compound; space group; case; theory; substitution energy E_sub [eV]
In2GaSb3; P3m1; Sn substituting for Ga (Sn_Ga), substituted fraction x = 1/4; r2SCAN; 0.77